First-principles data

Within DD-PBE0 on HSE06 geometries, a carbon atom occupying an oxygen lattice site (C_O) in alpha-Al2O3 (charge 0, spin 1, about C2 symmetry, nucleus: Al with 5 O at 1.86 to 1.99 Å and 1 C at 1.94 Å, 1.94 Å from the atom with the most spin, mean of 2 alike) (remark: the isotropic part lacks core polarization) is found to have a ²⁷Al Fermi contact coupling A_iso of 3.13 MHz and a ²⁷Al dipolar hyperfine coupling b (A_∥ = a_iso + 2b) of 3.58 MHz.